Crystal, System, Method, Remark, Barrier for the same area of wall without the defect [eV]
Y in place of Hf paired with a vacancy of O at the 180° domain wall on (010) in polar orthorhombic (Pca21) HfO2, "with the tetragonal pattern reversed and the polar layers in register, which is locally Pbca, charge +1, defect at (0, 0, 0) and (0.25, -0.25, -0.25) of the non-polar parent's cell, 3-fold O site, one defect per 53 Å² of wall, wall moving with oxygen staying in its cation tetrahedron", LDA on r2SCAN+rVV10 geometries, not checked against measurements, 1.975
Sr substituting for Hf paired with an O vacancy at the 180° domain wall on (010) in polar orthorhombic (Pca2₁) HfO2, "wall propagation by O passage through the cation plane, tetragonal mode flipped with zero polar-layer shift (local Pbca stacking), total defect charge 0, sites (0, 0, 0) and (0.25, -0.25, -0.25) of the nonpolar prototype cell, 3-fold O site, areal pair density 1/(53 Å²)", PBEsol on r2SCAN+rVV10 geometries, not checked against measurements, 0.806
Al in place of Hf paired with a vacancy of O at the 180° domain wall on (010) in polar orthorhombic (Pca21) HfO2, "with the tetragonal pattern kept and the polar layers in register, charge +1, defect at (0, 0, 0) and (0.25, -0.25, -0.25) of the non-polar parent's cell, 3-fold O site, one defect per 53 Å² of wall, wall moving with oxygen staying in its cation tetrahedron", r2SCAN+rVV10, not checked against measurements, 0.264
a proton bound to O at the 180° domain wall on (100) in polar orthorhombic (Pca21) HfO2, "with the tetragonal pattern reversed and the polar layers in register, charge +1, defect at (0.25, 0.75, 0.25) of the non-polar parent's cell, 3-fold O site, one defect per 51 Å² of wall, wall moving with oxygen crossing the cation plane", r2SCAN+rVV10, not checked against measurements, 0.097
Si in place of Al at the 180° domain wall on (10-10) in wurtzite AlN, "the zigzag inversion boundary IDB*, at +2% biaxial strain across the polar axis, charge +1, one defect per 93 Å² of wall, wall moving held flat", HSE06 on r2SCAN+rVV10 geometries, not checked against measurements, 2.491
La-doped 180° (010) domain wall (La on the Hf site) in the polar orthorhombic Pca2_1 phase of HfO2, "no sign change of the tetragonal X2⁻ mode, polar layers in register, net charge -1, defect at fractional position (0, 0, 0) of the nonpolar parent, wall area 106 Å² per defect, wall migration by the shift-inside path (O stays in its cation tetrahedron)", r2SCAN on r2SCAN+rVV10 geometries, not checked against measurements, 0.560
proton sitting on O at the 180° domain wall parallel to (100) in the polar orthorhombic Pca2₁ phase of ZrO2, "with the tetragonal pattern reversed and the polar layers in register, charge +1, defect at (0.25, 0.25, 0.25) of the non-polar parent's cell, 4-fold O site, one defect per 51 Å² of wall, wall moving with oxygen crossing the cation plane", LDA on r2SCAN+rVV10 geometries, not checked against measurements, 0.103
N-doped 180° (010) domain wall (N on the O site) in the polar orthorhombic Pca2_1 phase of Hf0.5Zr0.5O2, "unreversed tetragonal mode, in-register polar layers, c-layered cations, q = -1, O site (CN = 4) at nonpolar parent position (0.25, 0.25, 0.25), ADW = 53 Å² per defect, DW motion via intra-tetrahedral O displacement", LDA on r2SCAN+rVV10 geometries, not checked against measurements, 0.080